When Ge on the C site in CsPbCO3F (No. 187) (1 of 6 replaced) is calculated with DFT (PBEsol) (remark: doubtful: the cell's symmetry or starting geometry may have kept it from a lower structure), the substitution energy is 1.96 eV. When Ag substituting for Mg in MgYCuP2 (P3m1) (1 in 9) is calculated with HSE06 hybrid DFT (remark: doubtful), the substitution energy is 1.90 eV. We ran PET-MAD-S 1.6 (machine-learned potential) on Ag substituting for Si in FeSi2 (P4/mmm) (1 in 16) and found that its substitution energy is 1.34 eV. We ran HSE06 hybrid DFT on Mg on the In site (site 1 of 3) in In7Te10 (No. 155) (1 of 14 replaced) (remark: doubtful: it includes the strain energy of another functional's geometry) and found that its substitution energy is 0.31 eV. We ran BEEF-vdW on I on the Te site (site 2 of 2) in Ag2ZnSnSTe3 (No. 8) (1 of 12 replaced) (remark: doubtful: it includes the strain energy of another functional's geometry) and found that its substitution energy is -0.29 eV. We ran DFT (PBEsol) on I on the Te site in La2AsTe (No. 160) (1 of 13 replaced) and found that its substitution energy is 0.14 eV. When Ta on the Bi site in rhombohedral bismuth telluride (No. 166) (1 of 14 replaced) is calculated with r2SCAN+rVV10 (remark: doubtful), the substitution energy is 0.98 eV. When Sb on the Ta site in tantalum disulfide (TaS2) (No. 166) (1 of 8 replaced) is calculated with DFT-LDA (remark: doubtful: it includes the strain energy of another functional's geometry), the substitution energy is 3.99 eV.